Crystal, Symmetry, Case, Theory, Remark, Result
InGaZnO4, P2/m, "complex formed by a Zn-on-Ga antisite and a Zn-on-Ga antisite, Ga and Zn ordered in rows, charge +1, spin 3/2, about Cs symmetry, nucleus: In with 6 O at 2.15 to 2.23 Å, 6.59 Å from the atom with the most spin", DD-PBE0 on HSE06 geometries, the isotropic part lacks core polarization, isotropic ¹¹⁵In hyperfine coupling a -15.3 MHz; axial ¹¹⁵In hyperfine coupling b (A∥ = a + 2b) 0.22 MHz
gas-phase electron-impact dissociative ionization MoCl(CO) + e⁻ → Cl⁺ + Mo(CO) + 2e⁻, -, -, ωB97M-V//ωB97X-D3(BJ), not checked against measurements, thermochemical threshold energy at 0 K 17.89 eV
Si2Cl6 on 1 ML H-capped 4H-SiC(0001) (one H atop each top Si), -, "molecular adsorption, coverage 1.02 nm⁻²", r2SCAN+rVV10, not checked against measurements, adsorption energy (negative if bound) -0.35 eV
Si, -, "complex formed by substitutional C and substitutional Au, charge 0, spin 1/2, about Cs symmetry, nucleus: C with 3 Si at 1.93 Å and 1 Au at 2.23 Å, part of the defect, 4.08 Å from the atom with the most spin", r2SCAN on HSE06 geometries, in a test radical the isotropic part was over 25% off the all-electron value, isotropic ¹³C hyperfine coupling a -2.58 MHz; axial ¹³C hyperfine coupling b (A∥ = a + 2b) 2.31 MHz
gaseous SiBr4, -, name: silicon tetrabromide, binary-encounter-Bethe (BEB) theory on Hartree-Fock orbitals with an ωB97M-V threshold, not checked against measurements, total electron-impact ionization cross section at 100 eV 16.6 Å²; total electron-impact ionization cross section at 200 eV 12.4 Å²; total electron-impact ionization cross section at 500 eV 6.95 Å²; total electron-impact ionization cross section at 1000 eV 4.13 Å²
PH on Si-terminated NiSi2(111), -, -, rev-vdW-DF2, -, shortest bond from adsorbate P to surface Si 2.37 Å; shortest bond from adsorbate P to surface Ni 2.38 Å; P-H bond length within the adsorbate 1.44 Å
the gas-phase dissociative ionization e⁻ + MoCl4I → MoCl4 + I⁺ + 2 e⁻, -, -, PBE0-D3(BJ)//ωB97X-D3(BJ), "not checked against measurements; includes a large, rough spin-orbit shift", thermochemical threshold energy at 0 K 11.05 eV
baddeleyite-type HfO2, -, "interstitial Ti atom, spin-polarized, total moment 1 μB at charge state +3 and 0 μB at charge state +2", DD-r2SCAN + one-dimensional multiphonon theory with HSE06 coupling, "the spin is unsure; a lower electronic state was found; other routes probably dominate; depends on where the coupling is taken; such values missed their lab check badly, and real capture can be far faster", direct multiphonon capture cross-section at 300 K (electron capture at charge +3) 4.3e-21 cm²
gas-phase dissociation Sn(iPr)(NMe2)3 → Sn(iPr)(NMe2)2 + NMe2, -, -, PBE0-D3(BJ)//ωB97X-D3(BJ), not checked against measurements, bond dissociation energy at 0 K 2.32 eV
reaction chain-C6* → CCCCC* + C* on Si-terminated MnP-type RhSi(011) (axes b < a < c), -, chain-C6: a chain of bare carbon atoms, rev-vdW-DF2, this method missed its lab check, activation barrier from the adsorbed reactant 2.15 eV
gaseous SiF2(OiPr)⁻, -, "singlet, anion of: difluoro(isopropoxo)silicon", ωB97X-D3(BJ), -, Hirshfeld charge on the Si atom -0.03 e; Hirshfeld charge on each F atom -0.30 e; Hirshfeld charge on the isopropoxo ligand -0.37 e
"amorphous mixed oxide of indium, gallium and zinc in the atomic proportions 1:1:2", -, "Zn atom (bonded to 4 O; 3.99 Å from the defect) at an O vacancy (charge +2; the missing O was bonded to 1 In, 1 Ga and 2 Zn; nearest metals Zn at 1.8 Å, In at 2.3 Å, Zn at 2.5 Å, Zn at 3.0 Å and Ga at 3.1 Å)", HSE06 on r2SCAN geometries, such values missed their lab check; a learned potential made the glass; includes a lasting rearrangement of the glass, quadrupole coupling C_Q of ⁶⁷Zn 19.5 MHz
reaction Mo(N(CH3)2)4* + H* → Mo(N(CH3)2)3* + HN(CH3)2* on Mo/N-terminated β-Mo2N(001), -, -, harmonic transition-state theory on rev-vdW-DF2, "this method missed its lab check on barriers; a lower path, on which other bonds change too, may exist", "log10 of the forward rate constant in s⁻¹ (200 °C, per site at unit coverages) 0.7; log10 of the forward rate constant in s⁻¹ (300 °C, per site at unit coverages) 3.0; log10 of the forward rate constant in s⁻¹ (400 °C, per site at unit coverages) 4.6; log10 of the backward rate constant in s⁻¹ (300 °C, per site at unit coverages) -8.7"
F-atom loss on electron ionization of gaseous FeF2(CO)3 (products: FeF(CO)3⁺ + F + 2 e⁻), -, -, r2SCAN-D4//ωB97X-D3(BJ), not checked against measurements, thermochemical threshold energy at 0 K 11.60 eV
ZrAl3, I4/mmm, "(103) surface, outer planes as cut: Zr/Al/Al/Al at depths of 0.0/0.4/0.8/1.2 Å, axes: 4.0 × 4.0 × 17.3 Å", r2SCAN+rVV10//rev-vdW-DF2, not checked against measurements, surface energy (at mid-range chemical potentials) 2.14 J/m2
O at an interstitial site in amorphous In-Zn oxide (In:Zn = 5:1 at. ratio), -, "at a site where it rests at charge 0 as a peroxide ion, with O bonded to In at 2.26 Å, In at 2.33 Å, and O bonded to Zn at 2.06 Å, In at 2.29 Å, In at 2.36 Å, Fermi level at the conduction band minimum, against ½O2", HISS, "a learned potential made the glass; not checked against measurements, and a related check on crystals missed; a single hole may be bound too weakly; one site in one model", formation energy (charge -1) -0.05 eV
"O-covered Mo(110) (0.50 ML, threefold sites, 2×1)", -, "C atom (bonded to H and 2 N) of intact adsorbed imidazole, θ = 0.89 nm⁻²", RPBE ΔSCF on r2SCAN+rVV10 geometries, "its lab check passed, but had no case like this; at best metastable, as a reacted form is lower", "core-level C 1s binding energy (from the Fermi level, calibrated to one measured line) 286.15 eV"
In-Zn-O in the amorphous phase (In:Zn at. ratio 1:2), -, "H atom (neighbours Zn at 1.69 Å (which has 4 O), Zn at 1.82 Å (3 O), In at 2.13 Å (4 O); nearest O at 2.53 and 2.58 Å) at interstitial H (charge -1; as H on metal; nearest metals Zn at 1.7 Å, Zn at 1.8 Å, In at 2.1 Å, Zn at 3.1 Å and Zn at 3.7 Å)", r2SCAN meta-GGA, "such values missed their lab check, which had only other elements; a learned potential made the glass; usually not the lowest form at this charge", quadrupole coupling C_Q of ²H 0.053 MHz; field-gradient asymmetry η 0.61
β-Si3N4(0001) with 6.0 NH2 and 6.0 NH per nm², -, "band of the rock of CH3 bonded to N (mixed with the antisymmetric N-C stretch of CH3 bonded to N; the 2nd highest in wavenumber of 4 such; 3 modes per cell) at the reacting site after the step N-H* + HfCp(NMe2)3 → N-Hf(C5H5)(NMe2)2* + HNMe2, 1.5 nm² cell", rev-vdW-DF2, such values missed their lab check in r2SCAN+rVV10; the product may have lower forms, harmonic wavenumber (intensity-weighted mean) 1120 cm-1
"amorphous mixed oxide of indium, gallium and zinc in the atomic proportions 4:1:1", -, "O atom (bonded to 1 In and 2 Ga at 1.85 to 2.13 Å), defect-free quenched configuration #1", HSE06 on r2SCAN geometries, such values missed their lab check; a learned potential made the glass, quadrupole coupling C_Q of ¹⁷O 5.58 MHz
MgO, Fm-3m, "P on O's site, charge +2, spin 1/2, about C2 symmetry, nucleus: O with 6 Mg at 1.94 to 2.14 Å, 3.15 Å from the atom with the most spin, mean of 2 alike", r2SCAN on HSE06 geometries, this charge is never the stable one; in a test radical the isotropic part was over 25% off the all-electron value, isotropic ¹⁷O hyperfine coupling a 1.91 MHz; axial ¹⁷O hyperfine coupling b (A∥ = a + 2b) 0.07 MHz
gas-phase ion-pair process e⁻ + TiF(OH)2 → TiF(OH)⁺ + OH⁻ + e⁻, -, -, CCSD(T)//ωB97X-D3(BJ), not checked against measurements, thermochemical threshold energy at 0 K 10.84 eV
α-cristobalite SiO2(101) surface with 4.9 single silanol groups per nm², -, "band of the antisymmetric Si-O stretch of O bonded to two Si (one mode per cell) at the reacting site after the step O-H* + Si(nPr)Cl3 → O-Si(nPr)Cl2* + HCl, 1.6 nm² per periodic cell", r2SCAN+rVV10, such values missed their lab check in r2SCAN+rVV10; the product may have lower forms, harmonic wavenumber 1107 cm-1; harmonic wavenumber with D in place of H 1110 cm-1
orthorhombic Hf0.5Zr0.5O2(100) film on an amorphous SiO2 substrate, -, Zr atom (bonded to 1 H at 1.99 Å and 7 O at 2.07 to 2.44 Å; bonded to the added H; 3.6 Å into the orthorhombic Hf0.5Zr0.5O2 from the interface) at interstitial H (charge -1; 3.4 Å into the orthorhombic Hf0.5Zr0.5O2 from the interface) in a stack, r2SCAN ΔSCF on HSE06 geometries, atoms' shifts narrowly missed their lab check; one small model of the interface; the alloy is an ordered stand-in, core-level Zr 3d binding-energy shift (relative to the mean line inside the orthorhombic Hf0.5Zr0.5O2 without the defect) -0.69 eV
tetragonal (P42/nmc) Hf0.5Zr0.5O2 with Ce on 37.5% of the cation sites, -, "stress-free, one quasi-random Ce12Hf10Zr10O64 cell", DFT-LDA, "the same calculation in r2SCAN+rVV10 missed its lab check; the tetragonal cell is distorted, and is tetragonal only on average", mean static permittivity (at fixed strain) 34.4; lowest principal static permittivity (at fixed strain) 30.1; middle principal static permittivity (at fixed strain) 34.6; highest principal static permittivity (at fixed strain) 38.5
"α-Al2O3 (0001) (hydroxylated, bridging OH: 15.3 nm⁻²)", -, "Si atom (in C6H15O3Si; bonded to 3 O, and to O of the surface) of the adsorbed product of the step O-H* + Si(OEt)4 → O-Si(OEt)3* + EtOH, θ = 0.73 nm⁻²", HSE06 ΔSCF on r2SCAN+rVV10 geometries, "its lab check passed, but had no case like this; the product may have lower forms", "core-level Si 2p3/2 binding energy (from the vacuum level of the adsorbate-free surface, calibrated to one measured line) 106.84 eV"
isolated neutral B–Fe diatomic system, -, "lowest electronic state found, classical scattering, repulsive part of the potential, B projectile on a stationary Fe target, lab-frame energy", scalar-relativistic r2SCAN, not checked against measurements, nuclear stopping cross section (at 119 eV) 55.8 eV Å²; nuclear stopping cross section (at 358 eV) 95.3 eV Å²; nuclear stopping cross section (at 1194 eV) 140 eV Å²; nuclear stopping cross section (at 3581 eV) 169 eV Å²
amorphous phase of Si4O5N2, -, "reaction Si-N + NH3 → Si-NH2 + H-N of one molecule with one Si-N bond, at one 1.76 Å bond picked as typical, with the attacked Si bonded to 3 O and 1 N, and the leaving N to 3 Si at angles of 111° and 119° to the bond, at the transition state", r2SCAN+rVV10, a learned potential made the glass; a higher saddle may lie on the way, Bader charge of the attacked Si 3.19 e; Bader charge of the leaving N -2.12 e; Bader charge of the molecule's N -1.48 e; Bader charge of the transferred H 0.51 e
amorphous In-Ga-Zn oxide (In:Ga:Zn = 2:2:1), -, "Ga atom (bonded to 4 O; 3.28 Å from the defect) at interstitial H (charge -1; as H on metal; nearest metals In at 1.7 Å, Ga at 2.5 Å, Ga at 2.6 Å, Ga at 3.3 Å and Ga at 3.3 Å)", LAK on r2SCAN geometries, such values missed their lab check; a learned potential made the glass; the structure isn't a minimum in HSE06; usually not the lowest form at this charge, quadrupole coupling C_Q of ⁷¹Ga 17.8 MHz
a free-standing (001) film of 6 cation layers cut from anatase (I41/amd) TiO2, -, "2×2 cell, with 6 HF taken up on each face per 57 Å² cell", r2SCAN+rVV10, not checked against measurements, "effective coordination number in cation layer 1 (counted from the surface, mean of both faces) 5.8; effective coordination number in cation layer 2 (counted from the surface, mean of both faces) 5.9; effective coordination number in cation layer 3 (counted from the surface, mean of both faces) 6.0"
Cu(hfac)(cod) adsorbed on Al-terminated θ-CuAl2(001), -, "cod: 1,5-cyclooctadiene, hfac: hexafluoroacetylacetonate", r2SCAN+rVV10//rev-vdW-DF2, "the same calculation in rev-vdW-DF2 missed its lab check on binding energies; a bond is so stretched that an adsorbate may be little more than its pieces; some starts fell apart, so it may be short-lived", harmonic free energy of adsorption at 10 Pa (200 °C) -1.78 eV; harmonic free energy of adsorption at 10 Pa (300 °C) -1.46 eV; harmonic free energy of adsorption at 10 Pa (400 °C) -1.15 eV
adsorbate-free In0.5Ga0.5As(110), -, "etch step *InF2 + HF(g) → *InF2-F + H (on 1 As) (HF splitting its H-F bond; once the site has reacted with 2 HF), 1.46 nm² slab cell", rev-vdW-DF2//r2SCAN+rVV10, not checked against measurements; the alloy is an ordered stand-in, reaction energy (from the separated reactants to the product) -0.60 eV